low-density a-InGaZnO4 model with ρ = 5.24 g·cm⁻³, O atom (bonded to 2 Ga and 2 Zn; 3.57 Å from the defect) at interstitial H (charge +1; as a hydroxyl; nearest metals Zn at 2.7 Å, Zn at 2.7 Å, Zn at 2.7 Å, Zn at 3.5 Å and In at 3.8 Å) by r²SCAN (remark: such values missed their lab check; a learned potential made the glass) -> quadrupole coupling C_Q of ¹⁷O -3.15 MHz, field-gradient asymmetry η 0.20